First-principles data

compound & symmetry & system & method & result \\
\hline
InZnAgPd & F-43m & - & DFT-PBEsol & stiffness matrix element C44 49.86 GPa; Poisson's ratio (Voigt–Reuss–Hill average) 0.421 \\
MgHfPd2 & Cmmm & - & HSE12 & N(E) within ~0.4 eV of EF 0.403 states/eV per atom \\
In2Ba3Sb4 & C2/m & - & MACE-MPA-0 (machine-learned potential) & atomic volume 37.2 Å³ per atom \\
(001)-oriented ordered Mg0.2Cd0.8O surface & I4/m & slab thickness = 6.9 Å & r²SCAN+D3(BJ) & calculated minimum vertical band gap 1.109 eV \\